Computed values

r²SCAN+rVV10 gives a calcium dopant on a lead site (CaPb) in rocksalt PbSe (space group Fm-3m) a Bader charge on Ca for defect charge state q = 0 of 1.50 e.